DFT results

## zircon-type ZrSiO₄, F_O–V_O, charge 0, spin 1/2, about Cs symmetry, nucleus: Zr with 6 O at 2.11 to 2.27 Å and 1 F at 2.28 Å, 3.07 Å from the atom with the most spin
PBEsol on HSE06 geometries results
remark: not checked against measurements; this charge is never the stable one
quadrupolar coupling constant of ⁹¹Zr: -31.3 MHz

## amorphous SiO2 with 4.1 F per nm², etch step (*O)3SiF + HF(g) + NH3(g) → (*O)2SiF2 + *OH + NH3(g) (HF breaking the Si-O back bond, with NH3 as the proton's relay), at the Si that starts bonded to F at 1.56, O at 1.61, O at 1.62 and O at 1.64 Å, whose 1.64 Å bond breaks, 1.45 nm² cell
r²SCAN+rVV10 results
remark: one edge is a state of the slab's back; one patch of a glass that a learned potential made; one site of one small amorphous model; the surface is metastable, as it has a lower form
pre-reaction highest occupied energy level of the slab with respect to vacuum: -8.84 eV
lowest unoccupied level of the slab relative to the vacuum level before reaction: -2.35 eV
E_HOMO − E_vac of the slab (after the step, any gaseous product desorbed): -8.89 eV
vacuum-referenced energy of the slab's lowest unoccupied state after reaction and desorption of any volatile product: -2.37 eV

## clean AlN(101̄0) surface, N atom (in C2H6N; bonded to 2 C, and to Al of the surface) of reacted Sn(NMe2)4 (split into C4H12N2Sn (on Al and N), C2H6N (on Al and N) and C2H6N (on Al)), coverage 0.59 × 10¹⁴ cm⁻²
PBEsol ΔSCF on r²SCAN+rVV10 geometries results
remark: not checked against measurements; other products may be lower
ΔBE(N 1s) relative to N bound to 2 C and Sn in TDMASn vapor: -0.72 eV

## interstitial Ir in OH-containing a-SiO₂ at one OH group per six Si, net charge +3, Fermi energy at midgap, cell average over ground-state sites
r²SCAN+rVV10 on r²SCAN geometries results
remark: not checked against measurements; the glass is a bond-switching model
heat of solution relative to bulk Ir: 10.47 eV
E_sol vs. isolated Ir atom: 2.89 eV

## amorphous gallium-zinc oxide (1:2 Ga:Zn), O atom (bonded to 2 Ga and 1 Zn at 1.85 to 1.90 Å), quenched, defect-free, sample ID 4
HSE06 on r²SCAN geometries results
remark: such values missed their lab check; a learned potential made the glass
¹⁷O QCC (C_Q): 5.88 MHz

## reaction of adsorbed cyclo[CH(O)CHCHCH₂CHCH] with adsorbed O to adsorbed cyclo[CH(O)CHCHCHCHCH] and OH on Rh(100)
rev-vdW-DF2 results
remark: this method missed its lab check
barrier height from the separately adsorbed reactants: 1.00 eV

## cubic yttrium oxide, point defect Bi_Y, charge +1, spin 1/2, on the Y site with 6 O at a mean 2.28 Å, about S6 symmetry, nucleus: O with 4 Y at 2.24 to 2.33 Å, 4.7 Å from the atom with the most spin, mean of 6 alike
HSE results
remark: this charge is never the stable one
isotropic part of the ¹⁷O hyperfine tensor: -1.27 MHz
¹⁷O anisotropic HFCC A_aniso (A∥ = A_iso + 2A_aniso): -0.80 MHz
oxygen-17 quadrupole coupling constant (QCC): -0.80 MHz
η_EFG: 0.51
spin-up minus spin-down electron count in the atom's Voronoi cell: 0.005 electrons
integrated p spin density inside the atomic PAW sphere: 0.004 electrons

## La₂O₃ with an amorphous structure, reaction La-O + CH3OH → La-OCH3 + H-O of one molecule with one La-O bond, at one representative 2.41 Å La–O bond, attacked La coordinated by 6 O, leaving O by 4 La at 95°, 98° and 110° to that bond
PBE0-D3(BJ) on r²SCAN+rVV10 geometries results
remark: the same calculation in r2SCAN+rVV10 missed its lab check on reaction energies; a learned potential made the glass; other bonds change too; the search is unsure in glasses with a metal; the molecule falls apart with no barrier; the attacked bond doesn't fully break; the search may have missed a lower form
product-state energy with the free molecule plus empty glass as the zero of energy (negative = more stable): 0.63 eV